Q: What does r2SCAN meta-GGA give for Ba1 Sc8 Sn2 Te8 in #10?
A: The formation energy from the elements is -1.30 eV atom⁻¹.

Q: What does r2SCAN meta-GGA give for In3 N10 Zr9 in #164?
A: The formation energy from the elements is -1.60 eV atom⁻¹.

Q: What does HSE06 hybrid DFT give for Ge1 Mg3 S4 in #59?
A: The formation energy from the elements is -1.14 eV atom⁻¹.

Task: estimate the r2SCAN meta-GGA result for O15 Sn3 Ta5 in #100.
Answer: formation energy from the elements -2.56 eV atom⁻¹